First-principles data

compound  theory  energy relative to fcc [meV atom⁻¹]
body-centered cubic Pt  PET-OMat-S (machine-learned potential)  83.03
bcc Au  EAM (force field)  60.78